Computed values

Ba1 H3 I1 Sr1 (C2/m, #12) by optB88-vdW => electron effective mass 0.72 m_e
Mo4 Nb1 Si1 (Amm2, #38), +2% strain along the [001] axis, no transverse cell relaxation by r2SCAN => mean distance to the nearest neighbour 2.699 Å, shortest distance from Si to its first shell of neighbours 2.706 Å, longest distance from Si to its first shell of neighbours 3.238 Å
Hf1 N1 Sc1 (P-6m2, #187) by PBEsol => volume 15.1 Å³/atom
Cd1 Te3 Zn2 (Cc, #9) by LDA => hole mass (harmonic mean over directions) 0.143 m_e
Hf3 O8 Pb1 (I-42m, #121) by r2SCAN => volume 11.6 Å³/atom
Fe6 Ge2 Si1 (P-62m, #189) by optB88-vdW => magnetic moment 1.33 μB/atom
LiCuGa2Se4 (I-4), -0.75% uniaxial strain along [110] by PBEsol (remark: doubtful) => static dielectric constant 10.9
In2S3 (C2/m) by HSE06 (remark: doubtful: it includes the strain energy of another functional's geometry) => formation energy -0.62 eV/atom [observed: In2S3 (I41/amd): formation enthalpy -355.8 kJ/mol, or -0.7375 eV/atom (298 K)]